First-principles data

compound, case, functional, remark, result
amorphous In-Ga-Zn-O (In:Ga:Zn = 1:1:2), "In atom (neighbours O at 2.07, 2.08, 2.25 and 2.26 Å; H at 1.71 Å; nearest metal Zn at 2.96 Å; 1.71 Å from the defect) at an O vacancy holding two H (charge 0; as two H on metals; the missing O was bonded to 2 In and 2 Zn; nearest metals Zn at 2.1 Å, Zn at 2.2 Å, In at 2.2 Å, In at 2.5 Å and Zn at 3.5 Å)", HSE06 on r2SCAN geometries, "such values missed their lab check, which had only other elements; a learned potential made the glass; the sign means little, as η is near 1", ¹¹⁵In quadrupole coupling C_Q (eQV_zz/h) 291 MHz; quadrupole asymmetry parameter η 0.97
amorphous InGaZnO4 (a-InGaZnO4), "In atom (bonded to 5 O at 2.04 to 2.32 Å), quenched sample no. 1, free of defects", DFT (r2SCAN), "such values missed their lab check, which had only other elements; a learned potential made the glass", ¹¹⁵In quadrupole coupling C_Q (eQV_zz/h) 269 MHz; quadrupole asymmetry parameter η 0.26
amorphous In-Ga-Zn-O (In:Ga:Zn = 3:1:1), "In atom (bonded to 6 O; 2.89 Å from the defect) at interstitial H (charge +1; as a hydroxyl; nearest metals In at 2.4 Å, In at 2.8 Å, Zn at 2.8 Å, In at 2.8 Å and In at 2.9 Å)", DFT (r2SCAN), "such values missed their lab check, which had only other elements; a learned potential made the glass", ¹¹⁵In quadrupole coupling C_Q (eQV_zz/h) 164 MHz; quadrupole asymmetry parameter η 0.70
amorphous In-Ga-Zn-O (In:Ga:Zn = 5:1:3), "In atom (neighbours O at 2.11, 2.18, 2.18, 2.27 and 2.38 Å; H at 1.76 Å; nearest metal Zn at 2.98 Å; 1.76 Å from the defect) at interstitial H (charge -1; as H on metal; nearest metals In at 1.8 Å, Ga at 2.0 Å, Ga at 2.6 Å, Zn at 2.8 Å and In at 3.4 Å)", LAK on r2SCAN geometries, "such values missed their lab check, which had only other elements; a learned potential made the glass; usually not the lowest form at this charge", ¹¹⁵In quadrupole coupling C_Q (eQV_zz/h) -286 MHz; quadrupole asymmetry parameter η 0.34
"indium gallium oxide (amorphous, 3 In per 1 Ga)", "In atom (bonded to 6 O; 3.58 Å from the defect) at interstitial H (charge +1; as a hydroxyl; nearest metals In at 2.7 Å, In at 2.8 Å, In at 2.8 Å, In at 3.0 Å and In at 3.0 Å)", HSE06 on r2SCAN geometries, "such values missed their lab check, which had only other elements; a learned potential made the glass; includes a lasting rearrangement of the glass; the sign means little, as η is near 1", ¹¹⁵In quadrupole coupling C_Q (eQV_zz/h) 215 MHz
amorphous In-Ga-Zn oxide (In:Ga:Zn = 2:1:3), "In atom (bonded to 6 O; 3.00 Å from the defect) at interstitial H (charge +1; as a hydroxyl; nearest metals Zn at 2.5 Å, Zn at 2.5 Å, In at 2.7 Å, Zn at 2.7 Å and In at 3.0 Å)", HSE06 on r2SCAN geometries, "such values missed their lab check, which had only other elements; a learned potential made the glass", ¹¹⁵In quadrupole coupling C_Q (eQV_zz/h) 254 MHz
amorphous In-Zn oxide (In:Zn = 2:1), "In atom (bonded to 5 O; 2.66 Å from the defect) at an O vacancy holding two H (charge 0; as two H on metals; the missing O was bonded to 4 In; nearest metals In at 2.1 Å, In at 2.2 Å, In at 2.7 Å, In at 3.0 Å and In at 3.5 Å)", DFT (r2SCAN), "such values missed their lab check, which had only other elements; a learned potential made the glass; the structure isn't a minimum in HSE06", ¹¹⁵In quadrupole coupling C_Q (eQV_zz/h) 247 MHz; quadrupole asymmetry parameter η 0.85
"indium gallium oxide (amorphous, 1 In per 2 Ga)", "In atom (bonded to 7 O at 2.05 to 2.56 Å), quenched sample no. 1, free of defects", DFT (r2SCAN), "such values missed their lab check, which had only other elements; a learned potential made the glass; the sign means little, as η is near 1", ¹¹⁵In quadrupole coupling C_Q (eQV_zz/h) -156 MHz; quadrupole asymmetry parameter η 0.92
amorphous In-Ga-Zn-O (In:Ga:Zn = 3:1:2), "In atom (bonded to 5 O; 3.44 Å from the defect) at interstitial H (charge +1; as a hydroxyl; nearest metals Zn at 2.5 Å, In at 2.7 Å, Ga at 2.8 Å, Ga at 3.0 Å and In at 3.1 Å)", LAK on r2SCAN geometries, "such values missed their lab check, which had only other elements; a learned potential made the glass; the structure isn't a minimum in HSE06; the sign means little, as η is near 1", ¹¹⁵In quadrupole coupling C_Q (eQV_zz/h) -306 MHz
amorphous In2O3, "In atom (bonded to 6 O at 2.09 to 2.36 Å), defect-free, quenched sample 1", LAK on r2SCAN geometries, "such values missed their lab check, which had only other elements; a learned potential made the glass; the sign means little, as η is near 1", ¹¹⁵In quadrupole coupling C_Q (eQV_zz/h) -158 MHz
"indium gallium oxide (amorphous, 2 In per 1 Ga)", "In atom (bonded to 6 O at 2.09 to 2.49 Å), quenched sample no. 1, free of defects", r2SCAN with semicore states, "such values missed their lab check, which had only other elements; a learned potential made the glass", ¹¹⁵In quadrupole coupling C_Q (eQV_zz/h) 247 MHz
amorphous In-Ga-Zn oxide (In:Ga:Zn = 4:2:3), "In atom (bonded to 6 O; to 5 O without the defect; 3.51 Å from the defect) at interstitial H (charge -1; as H on metal; nearest metals In at 1.8 Å, In at 2.0 Å, Ga at 2.1 Å, In at 2.6 Å and In at 3.5 Å)", DFT (r2SCAN), "such values missed their lab check, which had only other elements; a learned potential made the glass; usually not the lowest form at this charge; the sign means little, as η is near 1", ¹¹⁵In quadrupole coupling C_Q (eQV_zz/h) -306 MHz; quadrupole asymmetry parameter η 0.97
amorphous In-Ga-Zn-O (In:Ga:Zn = 2:2:1), "In atom (with a share of the trapped electrons; neighbours O at 2.22, 2.23 and 2.26 Å; nearest metal Ga at 2.85 Å; 4.18 Å from the defect) at interstitial H (charge -1; as a hydroxyl; nearest metals Ga at 2.5 Å, In at 2.7 Å, Ga at 3.2 Å, In at 3.2 Å and Ga at 3.5 Å)", LAK on r2SCAN geometries, "such values missed their lab check, which had only other elements; a learned potential made the glass; it may ionize in a larger cell; metals trap two of the electrons, and in HSE06 such forms are almost never as stable as charge +1; includes a lasting rearrangement of the glass", ¹¹⁵In quadrupole coupling C_Q (eQV_zz/h) -293 MHz; quadrupole asymmetry parameter η 0.15
amorphous In-Ga-Zn-O (In:Ga:Zn = 10:1:1), "In atom (bonded to 6 O; 3.57 Å from the defect) at an O vacancy (charge 0; the missing O was bonded to 2 In and 1 Ga; nearest metals Ga at 1.8 Å, In at 2.1 Å, In at 2.6 Å, In at 3.1 Å and In at 3.2 Å)", LAK on r2SCAN geometries, "such values missed their lab check, which had only other elements; a learned potential made the glass; it may ionize in a larger cell", ¹¹⁵In quadrupole coupling C_Q (eQV_zz/h) -202 MHz
amorphous In-Ga-Zn oxide (In:Ga:Zn = 5:1:6), "In atom (bonded to 5 O at 2.06 to 2.38 Å), defect-free, quenched sample 2", HSE06 on r2SCAN geometries, "such values missed their lab check, which had only other elements; a learned potential made the glass", ¹¹⁵In quadrupole coupling C_Q (eQV_zz/h) -327 MHz
amorphous In-Ga-Zn-O (In:Ga:Zn = 2:1:1), "In atom (bonded to 5 O; 3.75 Å from the defect) at interstitial H (charge -1; as H on metal; nearest metals Zn at 1.6 Å, Ga at 1.8 Å, In at 3.0 Å, In at 3.2 Å and Zn at 3.3 Å)", LAK on r2SCAN geometries, "such values missed their lab check, which had only other elements; a learned potential made the glass; usually not the lowest form at this charge", ¹¹⁵In quadrupole coupling C_Q (eQV_zz/h) -213 MHz
"indium gallium oxide (amorphous, 1 In per 1 Ga)", "In atom (bonded to 5 O; 2.67 Å from the defect) at interstitial H (charge +1; as a hydroxyl; nearest metals Ga at 2.4 Å, In at 2.7 Å, Ga at 2.8 Å, In at 2.9 Å and In at 3.1 Å)", HSE06 on r2SCAN geometries, "such values missed their lab check, which had only other elements; a learned potential made the glass; includes a lasting rearrangement of the glass", ¹¹⁵In quadrupole coupling C_Q (eQV_zz/h) 233 MHz
amorphous In-Ga-Zn-O (In:Ga:Zn = 1:3:6), "In atom (bonded to 6 O; to 5 O without the defect; 3.90 Å from the defect) at an O vacancy holding one H (charge +1; as H on metal; the missing O was bonded to 1 Ga and 3 Zn; nearest metals Zn at 1.7 Å, Zn at 1.9 Å, Zn at 2.2 Å, Ga at 2.9 Å and Zn at 2.9 Å)", HSE06 on r2SCAN geometries, "such values missed their lab check, which had only other elements; a learned potential made the glass", ¹¹⁵In quadrupole coupling C_Q (eQV_zz/h) 216 MHz
"indium zinc oxide (amorphous, 1 In per 1 Zn)", "In atom (bonded to 4 O and 1 H; to 5 O without the defect; 2.16 Å from the defect) at an O vacancy holding two H (charge +2; as one H on metal and a hydroxyl; the missing O was bonded to 4 In; nearest metals In at 1.9 Å, In at 2.2 Å, In at 2.3 Å, In at 2.3 Å and Zn at 3.5 Å)", DFT (r2SCAN), "such values missed their lab check, which had only other elements; a learned potential made the glass", ¹¹⁵In quadrupole coupling C_Q (eQV_zz/h) -235 MHz; quadrupole asymmetry parameter η 0.65
"indium zinc oxide (amorphous, 5 In per 1 Zn)", "In atom (bonded to 5 O; 2.92 Å from the defect) at interstitial H (charge +1; as a hydroxyl; nearest metals Zn at 2.6 Å, In at 2.7 Å, Zn at 2.8 Å, In at 2.9 Å and In at 3.2 Å)", DFT (r2SCAN), "such values missed their lab check, which had only other elements; a learned potential made the glass", ¹¹⁵In quadrupole coupling C_Q (eQV_zz/h) -137 MHz; quadrupole asymmetry parameter η 0.89
amorphous In-Ga-Zn-O (In:Ga:Zn = 1:3:2), "In atom (bonded to 5 O; 3.96 Å from the defect) at an O vacancy holding one H (charge -1; as H on metal; the missing O was bonded to 2 In, 1 Ga and 1 Zn; nearest metals Ga at 1.8 Å, In at 1.9 Å, Zn at 2.6 Å, In at 3.0 Å and Ga at 3.6 Å)", LAK on r2SCAN geometries, "such values missed their lab check, which had only other elements; a learned potential made the glass; it may ionize in a larger cell; metals trap two of the electrons, and in HSE06 such forms are almost never as stable as charge +1", ¹¹⁵In quadrupole coupling C_Q (eQV_zz/h) -244 MHz
amorphous In-Ga-Zn-O (In:Ga:Zn = 4:1:1), "In atom (bonded to 6 O at 2.07 to 2.31 Å), quenched sample no. 1, free of defects", r2SCAN with semicore states, "such values missed their lab check, which had only other elements; a learned potential made the glass", ¹¹⁵In quadrupole coupling C_Q (eQV_zz/h) -214 MHz